Simulation summary

- hexagonal ditantalum nitride in P-31m, trigonal, no spin: DFT (PBE) density 15.45 g/cm³, cohesive energy 8.10 eV/atom, states at Fermi level 0.32 per eV per atom; vs expt.: Ta2N (P63/mmc): cohesive energy = 7.98 eV per atom (atomization enthalpy at 298 K, thermochemical cycle); Ta2N (phase not stated): density = 15.42 g/cm³ (300 K)